{"formula": "reduced-density amorphous InGaZnO4 (ρ = 5.53 g cm⁻³)", "case": "In atom (bonded to 6 O; 3.59 Å from the defect) at an O vacancy holding two H (charge +2; as one H on metal and a hydroxyl; the missing O was bonded to 1 In, 1 Ga and 1 Zn; nearest metals Zn at 1.9 Å, In at 2.1 Å, Ga at 2.7 Å, Zn at 3.4 Å and Zn at 3.4 Å)", "xc": "HSE06 on r2SCAN geometries", "remark": "such values missed their lab check, which had only other elements; a learned potential made the glass", "quadrupole coupling C_Q of ¹¹⁵In [MHz]": -230}
{"formula": "non-crystalline In–Ga–Zn oxide with [In]:[Ga]:[Zn] = 2:1:2", "case": "In atom (bonded to 5 O; to 6 O without the defect; 2.56 Å from the defect) at an O vacancy (charge 0; the missing O was bonded to 2 In, 1 Ga and 1 Zn; nearest metals Zn at 1.5 Å, In at 1.9 Å, Ga at 2.5 Å, In at 2.6 Å and Zn at 3.1 Å)", "xc": "HSE06 on r2SCAN geometries", "remark": "such values missed their lab check, which had only other elements; a learned potential made the glass", "quadrupole coupling C_Q of ¹¹⁵In [MHz]": 174}
{"formula": "non-crystalline In2O3", "case": "In atom (bonded to 5 O at 2.08 to 2.22 Å), defect-free, quenched sample 4", "xc": "HSE06 on r2SCAN geometries", "remark": "such values missed their lab check, which had only other elements; a learned potential made the glass", "quadrupole coupling C_Q of ¹¹⁵In [MHz]": 195}
{"formula": "non-crystalline In–Ga–Zn oxide with [In]:[Ga]:[Zn] = 2:1:1", "case": "In atom (bonded to 5 O at 2.11 to 2.22 Å), defect-free, quenched sample 5", "xc": "HSE06 on r2SCAN geometries", "remark": "such values missed their lab check, which had only other elements; a learned potential made the glass", "quadrupole coupling C_Q of ¹¹⁵In [MHz]": -168}